Calculated properties

compound, symmetry, case, theory, remark, result
layer of adsorbed COD on the Ir(100) slab, -, "1.86 nm² cell, cod: 1,5-cyclooctadiene", optB88-vdW//rev-vdW-DF2, not checked against measurements; at best metastable in rev-vdW-DF2, "ΔE_ads per adsorbate (mean, 2.1 nm^-2, negative = exothermic) -2.38 eV"
Ru(0001) (clean surface), -, "ordered monolayer of the thiol C6H5F9S (R-SH → RS* + ½ H2, R = 1H,1H,2H,2H-perfluorohexyl), Γ = 2.27 molecules nm⁻², 1/cell", r2SCAN+rVV10 on rev-vdW-DF2 geometries, not checked against measurements, "average reaction energy per adsorbate (uncoated surface and gas as reference, negative = favourable) -2.88 eV; substrate work function before coating 5.16 eV"
2H-MoS2, -, "N_S–W_Mo pair, 2H polytype, experimental lattice constants, charge state -1", DFT-r2SCAN, -, "mean Bader charge on 2 S atoms at 4.0 Å from the defect centre -0.65 e; Mo Bader charge (one atom, 4.1 Å from the defect center) 1.24 e"
slab of GaN with Si3N4-covered polar faces, -, N atom (bonded to 3 Si at 1.72 to 1.79 Å; 4.8 Å from the defect's centre; 5.3 Å into the amorphous Si3N4 from the interface at the N face (000-1) of GaN) at an N vacancy (charge +1; 5.1 Å into the amorphous Si3N4 from the interface at the Ga face (0001) of GaN) in a stack, PBEsol ΔSCF on HSE06 geometries, atoms' shifts narrowly missed their lab check; one small model of the interface; includes a wider rearrangement of the stack; atoms move off their sites; a lower structure may be missing; includes this model's interface dipole, "N 1s binding energy shift referenced to the average in the interior of defect-free GaN 0.17 eV; initial-state contribution to the N 1s core-level shift relative to the mean line position inside defect-free GaN -0.60 eV; N 1s CLS, final-state term (zero at the mean line inside defect-free GaN) 0.77 eV"
Mo2C, Pbcn, "Sb on Mo's site, rich limits set by the pure elements or spontaneous vacancies, ignoring other compounds", RPBE on r2SCAN geometries, not checked against measurements, "defect formation energy of dissolved Sb, Mo-rich chemical potentials, bulk Sb reference 4.00 eV; defect formation energy of dissolved Sb, C-rich chemical potentials, bulk Sb reference 3.72 eV"
the reaction Pt(CH3)3Cp(g) + 16 N2O(g) → Pt(s) + 8 CO2(g) + 7 H2(g) + 16 N2(g), -, -, r2SCAN+rVV10//rev-vdW-DF2, "this method missed its lab check, putting depositions too far uphill", "E_elec(products) − E_elec(reactants) -38.03 eV; free energy of reaction, ΔG_r, at 200 °C and a partial pressure of 1 bar for each gas -48.82 eV; free energy of reaction, ΔG_r, at 300 °C and a partial pressure of 1 bar for each gas -50.68 eV; free energy of reaction, ΔG_r, at 400 °C and a partial pressure of 1 bar for each gas -52.58 eV"
"hexagonal La2O3, clean (0001) surface", -, "ordered monolayer of the alcohol C8H18O (R-OH → RO* + H*, R = octyl, H* on a surface anion), Γ = 4.99 molecules nm⁻², 2/cell", BEEF-vdW on rev-vdW-DF2 geometries, not checked against measurements; includes a rearrangement of the surface, "average reaction energy per adsorbate (uncoated surface and gas as reference, negative = favourable) -0.89 eV"
"Sc- and Cl-doped o-ZrO2 (Pca2₁), Sc on 6.25% of cation sites and Cl on 3.12% of anion sites", -, "fully relaxed (zero stress), one Zr30Sc2O62Cl2 SQS realization, single ferroelectric domain, Voigt axes 1 ∥ long lattice vector and 3 ∥ P counted from fluorite", DFT-HSE06, not checked against measurements, piezoelectric coefficient e33 -1.88 C/m2; piezoelectric coefficient e31 -2.46 C/m2; piezoelectric coefficient e32 -2.04 C/m2; piezoelectric coefficient e15 -0.44 C/m2; piezoelectric coefficient e24 0.56 C/m2
Cu, "Fm-3m, No. 225", "substitutional Mn-Cl pair (both on Cu sites), supercell, N_sites = 108", RPBE on rescaled r2SCAN geometries, "not checked against measurements; only an order of magnitude, with no vibrational entropy", "equilibrium log₁₀[c_pair/(c_1 c_2)] in dilute solution at 100 °C (c_1 and c_2 for unpaired atoms, all concentrations per host atom) 2.3; equilibrium log₁₀[c_pair/(c_1 c_2)] in dilute solution at 400 °C (c_1 and c_2 for unpaired atoms, all concentrations per host atom) 2.0"
zircon (ZrSiO4), -, "Y_Zr–H_i pair, charge 0, atom: O with 1 Si at 1.61 Å, 1 Y at 2.20 Å and 1 Zr at 2.20 Å, 2.2 Å from the defect", r2SCAN ΔSCF, such values missed their lab check, O 1s core-electron binding energy shift (ΔCEBE) relative to the pristine lattice -0.33 eV; initial-state contribution to the O 1s core-level shift relative to the perfect crystal -0.46 eV; ΔE_B(O 1s) due to final-state effects (vs. the pristine host) 0.13 eV
a-InGaZnO (In:Ga:Zn = 2:3:1), -, "In atom (neighbours O at 2.09, 2.11, 2.16, 2.16 and 2.44 Å; nearest metal Ga at 3.24 Å; 2.3 Å from the defect) at an O vacancy with one H 3.4 Å away (charge 0; as H on metal; the missing O was bonded to 2 In and 2 Ga; the metals nearest to the vacant site are In at 2.2 Å, In at 2.3 Å, Zn at 2.4 Å, In at 2.7 Å and Ga at 3.2 Å)", HSE06 on r2SCAN geometries, a learned potential made the glass; this form is never the stable one in HSE06, N_s↑ − N_s↓ in the atom's PAW sphere 0.053 electrons; p component of the local spin magnetization in the PAW sphere 0.019 electrons; d-orbital spin population in the atom's PAW sphere 0.005 electrons
reaction Rh(acac)(cod)* → Rh(cod)* + acac* on Rh(111) precovered with 2.5 CH3 per nm², -, "1.57 nm² cell, acac: acetylacetonate, cod: 1,5-cyclooctadiene", rev-vdW-DF2, "this method missed its lab check on clean surfaces' barriers; the layer rearranges into a higher form than its reference, and a lower one may exist; the search may have missed a lower arrangement of the layer; DFT didn't follow the whole path; the clean surface's value is doubtful", "coverage-induced shift of the transition-state energy from its clean-surface value, both relative to the gas phase 0.31 eV"
beta-Ga2O3, -, "Li_Ga–H_i pair, 4-fold O-coordinated Ga site, mean distance 1.84 Å, total magnetic moment 1 μB for q = 0 and 0 μB for q = -1", HISS, such values missed their lab check, vertical emission energy for radiative electron capture at charge state 0 1.94 eV; vertical photoionization energy for electron emission from charge state -1 4.81 eV
"H transfer from adsorbed SiH3Cl to the surface, leaving adsorbed SiH2Cl, on Si-terminated C54-TiSi2(111) already bearing 3.7 N(CH3)2 per square nanometer", -, slab area 1.36 × 10⁻¹⁴ cm² per cell, harmonic transition-state theory on rev-vdW-DF2, "this method missed its lab check on clean surfaces' barriers; an adsorbed state may be short-lived; it may split as it lands; no saddle, as the path falls straight to the products", "200 °C forward rate constant, log10(k/s⁻¹) 9.9; 300 °C forward rate constant, log10(k/s⁻¹) 10.0; 400 °C forward rate constant, log10(k/s⁻¹) 10.1"
w-AlN, -, "Ga_Al–Si_Al pair, C1 geometry, q = +1", HSE06 at r2SCAN's lattice, -, "interatomic distance d_Si–N from the defect Si, averaged over 4 adjacent N atoms 1.774 Å"
gaseous InMe2(NH2), -, name: amidodimethylindium, binary-encounter-Bethe (BEB) theory on G0W0 levels//ωB97X-D3(BJ), not checked against measurements, ionization rate constant K_iz for Maxwellian electrons at T_e = 2 eV 4.8e-16 m³/s; ionization rate constant K_iz for Maxwellian electrons at T_e = 3 eV 3.5e-15 m³/s; ionization rate constant K_iz for Maxwellian electrons at T_e = 5 eV 2.1e-14 m³/s; ionization rate constant K_iz for Maxwellian electrons at T_e = 10 eV 1e-13 m³/s
"Si(111), with one H on each top Si atom", -, "ordered monolayer of the alkene C8H7F9 (Si-H* + R-CH=CH2 → Si-CH2CH2R*, R = 1H,1H,2H,2H-perfluorohexyl), 2.23 molecules per nm², 2 per cell", rev-vdW-DF2, this kind of calculation missed its lab check, "monolayer height, measured from the uncoated surface's highest atom to the molecules' highest atom with H omitted 8.1 Å"
bilayer of WSiGeN4 (N-Ge-N-W-N-Si-N from the bottom) on WSiGeN4 (N-Si-N-W-N-Ge-N from the bottom) in AbBcBbA CbBaBbC stacking, -, "site letters run upward through the stack, cations lowercase and anions uppercase", rev-vdW-DF2 with spin-orbit coupling, not checked against measurements, energy of the valence band top at the Gamma point measured from the vacuum level above -5.125 eV; wavefunction weight on layer 1 from the bottom at the valence band edge E_v 50 %; wavefunction weight on layer 2 from the bottom at the valence band edge E_v 50 %; CB edge position (K point) vs. top vacuum level -3.586 eV; layer 1 contribution to the CBM (layers counted from the bottom) 50 %; layer 2 contribution to the CBM (layers counted from the bottom) 50 %
"Si(001)-2×1 surface terminated by a top layer of Ge, otherwise free of adsorbates", -, "reaction SbH* → Sb* + H* (decomposition of an adsorbed fragment; the group's H moves to a surface Ge atom that is bonded to its site) bridging neighbouring atoms of two dimers in one row (Ge and Ge), simulation box cross-sectional area: 2.36 nm2", transition-state theory on HSE06-D3(BJ)//r2SCAN+rVV10, "r2SCAN+rVV10 missed its lab check on barriers; a state with two lone dangling bonds may have a lower, spin-polarized form", base-10 logarithm of the rate constant in s⁻¹ for crossing the activation barrier at 400 °C 7.3; base-10 logarithm of the rate constant in s⁻¹ for crossing the activation barrier at 600 °C 8.5; base-10 logarithm of the rate constant in s⁻¹ for crossing the activation barrier at 800 °C 9.3; base-10 logarithm of the rate constant in s⁻¹ for crossing the activation barrier at 1000 °C 9.9
"O-deficient site (V_O) with 2 H added, close to the a-Hf0.5Zr0.5O2/a-SiO2 interface", -, at a depth of 1.2 Å in amorphous Hf0.5Zr0.5O2 from interface 1, HISS, one site in one model; a nearby site is lower; a lower state of another sort isn't counted; a lower structure may be missing; the passivant doesn't stay bonded at the defect; its depth differs with its charge; not checked against measurements, "−ΔE for the capture of 2 free H atoms, E_F at the VBM of a-Hf0.5Zr0.5O2 11.19 eV; passivation energy gain relative to 2 free H atoms (positive = bound), for a midgap Fermi level in a-Hf0.5Zr0.5O2 5.08 eV"
"unsupported w-ZnO(0001) film (P6_3mc, 6 cation layers)", -, "2×2 cell (36 Å²), adsorbed ion pairs at 4 per cell, Cl⁻ on the positive face, H⁺ on the negative face", LDA on r2SCAN+rVV10 geometries, not checked against measurements; includes the effect of the field from its faces' net charge; the bare film is only metastable, E(products) − E(reactants) per pair of charges put on the faces when the bare slab takes up HCl -1.569 eV
"RuAl (110) surface, bare before adsorption, with 12.0 × 10¹⁴ O atoms/cm² adsorbed", -, "removal of one surface atom as AlO(g), periodic surface cell, 1.00 nm² in area", rev-vdW-DF2//r2SCAN+rVV10, "not checked against measurements; a rebuilt layer, which a real surface needn't reach; an upper bound; r2SCAN+rVV10's magnetism here may be an artefact", "E_removal (easiest site found, any ligands from the surface) 6.26 eV"
4H-SiC, -, "vanadium atom occupying a silicon lattice site paired with the carbon vacancy, 4H polytype, charge -2, spin 1/2, on the hexagonal site of C and the quasi-cubic site of Si, about Cs symmetry, nucleus: Si with 3 C at 1.92 to 1.96 Å and 1 V at 2.58 Å, 2.58 Å from the atom with the most spin, mean of 2 alike", DFT-HSE06, the isotropic part lacks core polarization, ²⁹Si isotropic hyperfine coupling constant 99.7 MHz; b(²⁹Si) (A∥ = a + 2b) 5.29 MHz
amorphous InGaO_x (In/Ga = 1/2), -, "O atom (neighbours Ga at 1.81 Å (which has 4 O), Ga at 1.83 Å (4 O), Ga at 2.04 Å (4 O); 2.42 Å from the defect) at an O vacancy holding two H (charge 0; as two H on metals; the missing O was bonded to 1 In and 2 Ga; nearest metals Ga at 2.0 Å, Ga at 2.2 Å, In at 2.3 Å, Ga at 2.8 Å and Ga at 3.5 Å)", LAK ΔSCF on r2SCAN geometries, not checked against measurements; a learned potential made the glass, "E_B(O 1s) − ⟨E_B(O 1s, defect-free film)⟩ 0.06 eV"